DFT results

compound; symmetry; case; functional; remark; work function φ [eV]
monoclinic Sn₃AgNi₃; Cm; (010) surface, film thickness 6.1 Å; PBEsol; -; 4.5
orthorhombic In₂Y₃Sr; Pmc2₁; (110) surface, film thickness 14.0 Å; BLYP; -; 2.4
tetragonal PdIr₄Nb₅; P4/mmm; (101) surface, film thickness 5.6 Å; SOGGA; -; 4.2
tetragonal AlPd₂Pt; I4/mcm; (101) surface, film thickness 11.1 Å; r2SCAN+SOC; -; 5.0
orthorhombic tungsten digermanide; Pnma; (001) surface, film thickness 12.8 Å; PBEsol; -; 4.2
tetragonal NiRuTi₂Sb₂; I4̄2d; (110) surface, film thickness 6.3 Å; PBEsol; -; 4.3
cubic CoRuMnV; F4̄3m; (110) surface, film thickness 4.1 Å; PBEsol; doubtful; 4.7
IrRh2Zn; I-4m2; (100) surface, 3.8 Å film; PBEsol; -; 5.0
Ti2TaRu6Al3; P-3m1; (10-10) surface, 7.4 Å film; PBEsol; -; 4.2
tetragonal RuMnTa₂; P4/mmm; (110) surface, film thickness 4.3 Å; r2SCAN; doubtful; 4.4
hexagonal Sr₃NBi; P6₃/mmc; (112̄0) surface, film thickness 10.9 Å; PBEsol+D3(BJ); -; 1.4
Nb2Au; P4/nmm; (100) surface, 6.7 Å film; r2SCAN+rVV10; -; 3.8